First-principles data

formula, symmetry, case, functional, remark, ZPL (e⁻ capture at q = +3) [eV], "lattice reorganization energy λ (e⁻ capture, initial q = +3) [eV]", "free-to-bound emission peak (radiative electron capture, initial q = +3) [eV]", emission bandwidth at room temperature for electron capture by a center of charge +3 [eV]
ordered Mg0.5Zn0.5O, "Pmc2_1, No. 26", "Ru interstitial defect (Ru(i)), an ordered alloy", DD-RSH-CAM, a lower state may be missing; this method missed its lab check on levels, 3.34, 1.10, 2.24, 0.67